Simulation summary

1. indium nitride (11-20) with a monoclinic gallium oxide (100) overlayer: r²SCAN+rVV10 work of separation 0.894 J/m^2, shortest nearest-neighbour distance across the interface 2.05 angstrom, interface dipole 0.335 eV
2. Cd3GeO5 (P21), (10-1) surface: r²SCAN ionisation energy 6.1 eV
3. V(110) on Hf-ended SrHfO3(010) (orthorhombic perovskite structure): r²SCAN+rVV10 equilibrium interfacial distance d0 1.45 angstrom
4. P42/mnm TiO2(110) on F-43m BN(110): r²SCAN+rVV10 with HSE06 band edges valence band offset (TiO2 relative to BN) -0.958 eV, conduction band offset (TiO2 relative to BN) -3.38 eV
5. lithium bromide (110) with a Ti2Se(110) overlayer: r²SCAN+rVV10 (remark: this method failed a lab check: work of separation) work of separation 0.775 J/m^2
6. InAsP (P fraction 0.1875)/gallium antimonide (substrate: GaSb(001)): HSE06 with spin–orbit coupling conduction band offset (GaSb relative to InAs0.8125P0.1875) 0.789 eV, valence band offset (InAs0.8125P0.1875 relative to GaSb) -0.593 eV, calculated Eg(InAs0.8125P0.1875) 0.393 eV, calculated Eg(GaSb) 0.589 eV
7. aluminum nitride (10-10) with a scandium monogermanide (001) overlayer: r²SCAN+rVV10 (remark: this method failed a lab check: work of separation) work of separation 2.54 J/m^2
8. magnesium sulfide (100)/t-HfO2(001), lattice match 2: r²SCAN+rVV10 with HSE06 band edges valence band offset (MgS relative to HfO2) 3.06 eV, conduction band offset (MgS relative to HfO2) 0.590 eV
9. potassium telluride (110)/phosphorus(010): r²SCAN+rVV10 with HSE06 band edges valence band offset (K2Te relative to P) -0.694 eV, conduction band offset (K2Te relative to P) 1.69 eV
10. tungsten diselenide (0001)/rhombohedral gallium oxide (0001): r²SCAN+rVV10 with HSE06 band edges valence band offset (WSe2 relative to Ga2O3) 2.14 eV, conduction band offset (WSe2 relative to Ga2O3) -1.08 eV
11. barium selenide (100) with an indium(001) overlayer: r²SCAN+rVV10 shortest nearest-neighbour distance across the interface 3.03 angstrom, interface dipole 1.30 eV
12. Zr2GaInTe2 (P-4m2): r²SCAN G-modulus 53 GPa, tensile modulus 133 GPa